First-principles data

The recoil ejection of SiH from the surface of 4H-SiC(0001), with one H on each top Si atom (kick along the outward normal to the group SiH as a whole, which has 3 Si-C bonds to the surface and whose Si lies 1.49 Å below the highest atom, 0.98 nm² cell at 0 K) was studied in r2SCAN meta-GGA, where its mean length of its Si-C bonds to the surface (before the kick) equals 1.88 Å, its Si-H bond length within the group (before the kick) equals 1.49 Å and its total Bader charge of the group (before the kick) equals 2.05 e.